According to DFT (r2SCAN), Fe2Cs13O5 [No. 17] has a formation energy of -0.85 eV/atom.

According to DFT (r2SCAN), Pt6GdCsB2 [No. 191] has a formation energy of -0.56 eV/atom.

At the DFT (r2SCAN) level, LiGeBO4 [No. 82] shows a formation energy of -2.24 eV/atom.

According to DFT (r2SCAN), PtScSi [No. 109] has a formation energy of -1.11 eV/atom.

According to DFT (r2SCAN), AlNi4Sc [No. 216] has a formation energy of -0.47 eV/atom.

At the r2SCAN+rVV10 level, PbBe(OH)4 [C2] shows a formation energy of -1.47 eV/atom.

At the DFT (r2SCAN) level, MnScH8 [No. 111] shows a formation energy of 0.09 eV/atom.

At the DFT (r2SCAN) level, Mo2Cs3Br9 [No. 160] shows a formation energy of -1.39 eV/atom.

According to r2SCAN+D4, As2TeSe2 [Cm] has a formation energy of -0.04 eV/atom.

At the r2SCAN+rVV10 level, Sn5Sb2Se8 [No. 164] shows a formation energy of -0.38 eV/atom.

According to DFT (r2SCAN), Ni2Eu [No. 227] has a formation energy of -0.15 eV/atom.

At the r2SCAN+D4 level, C2NCl5 [No. 9] shows a formation energy of -0.05 eV/atom.

At the r2SCAN+rVV10 level, CrCa2SiN4 [No. 5] shows a formation energy of -1.21 eV/atom.

According to r2SCAN+rVV10, Ta2BTe2 [No. 164] has a formation energy of -0.56 eV/atom.

According to DFT (r2SCAN), Ir2CsSiAs [No. 107] has a formation energy of -0.57 eV/atom.

According to DFT (PBE), InPtZrLi [No. 216] has a formation energy of -0.77 eV/atom.